Simulation summary

Compound & Space group & Theory & Remark & Bulk elastic modulus [GPa] \\
\hline
Ag1 Hf1 Zn2 & Fm-3m & PBEsol & - & 123 \\
Co1 Ga1 Ni2 & P4/mmm & HSE06 & doubtful & 141 \\